When C on Hf's site near the interface of amorphous HfO2 on amorphous InGaZn4O7 (1.2 Å into the amorphous HfO2 from interface 1, at a site bonded to 5 O) is calculated with HSE06 hybrid DFT (remark: one site in one model; this method missed its lab check), the Fermi-contact term A_iso for O-17, atom of highest spin density, q = +1 is -43.4 MHz. When an extra oxygen atom in an interstitial position near the boundary between Al2O3 (amorphous) and In2O3(001) (bixbyite) (2.7 Å into the amorphous Al2O3 from interface 2, bonded to 1 Al + 1 In + 1 O at charge +2, bonded to 3 Al at charge -2) is calculated with HSE06 hybrid DFT (remark: one site in one model; its depth differs with its charge; this method missed its lab check), the Fermi-contact term A_iso for O-17, atom of highest spin density, q = +1 is -53.2 MHz. We ran HSE06 hybrid DFT on interstitial O near the interface of amorphous HfO2 on amorphous In2O3 (1.0 Å into the amorphous In2O3 from interface 1, bonded to 1 Hf + 2 In at charge +2, bonded to 2 Hf + 2 In at charge -2) (remark: one site in one model; the defect moves or rebonds away from this site; its depth differs with its charge; this method missed its lab check) and found that its Fermi-contact term A_iso for O-17, atom of highest spin density, q = -1 is -29.8 MHz. When In substituting for Si near the a-SiO2/a-InGaZnO4 interface (site in the amorphous SiO2 film, 2.1 Å off interface 2, CN = 4 (O)) is calculated with HSE06 hybrid DFT (remark: one site in one model; this method missed its lab check), the Fermi-contact term A_iso for O-17, atom of highest spin density, q = 0 is -80.7 MHz. We ran HSE06 hybrid DFT on interstitial oxygen near the interface between amorphous Al2O3 and the underlying amorphous In3GaZn2O8 (in the amorphous In3GaZn2O8 layer, 2.8 Å away from interface 1, +2 state bound to 1 In + 1 O + 1 Zn, -2 state to 1 Al + 2 In + 1 Zn) (remark: one site in one model; this method missed its lab check) and found that its Fermi-contact term A_iso for O-17, atom of highest spin density, q = +1 is -48.6 MHz.